Computed values

Ag8Cu(001) surface (space group P-1), 18.3 Å thick layer by vdW-DF3-opt1 (remark: doubtful: it includes the strain energy of another functional's geometry) => surface energy 1.25 J/m2
CoSn2 (space group I4/mcm), (100) surface, 12.6 Å film by HSE06 hybrid DFT (remark: doubtful: it includes the strain energy of another functional's geometry) => surface energy 0.93 J/m2
Fe6Ge2P(10-10) surface (space group P-62m), 10.9 Å thick layer by r2SCAN meta-GGA => surface energy 1.54 J/m2
RbNiInCl6(11-20) surface (space group P312), 12.7 Å thick layer by MACE-MPA-0 (machine-learned potential) => surface energy 0.15 J/m2
MgAu8Al2(110) surface (space group C2/m), 7.7 Å thick layer by SCAN+rVV10 (remark: doubtful: it includes the strain energy of another functional's geometry) => surface energy 1.27 J/m2
AgGa2AsSe2(100) surface (space group I-4m2), 10.0 Å thick layer by r2SCAN meta-GGA => surface energy 0.50 J/m2
YCoGe2 (space group Cmcm), (100) surface, 4.1 Å film by DFT-LDA (remark: doubtful: it includes the strain energy of another functional's geometry) => surface energy 1.48 J/m2
YCu4(001) surface (space group I4/mmm), 4.4 Å thick layer by BEEF-vdW (remark: doubtful: it includes the strain energy of another functional's geometry) => surface energy 1.14 J/m2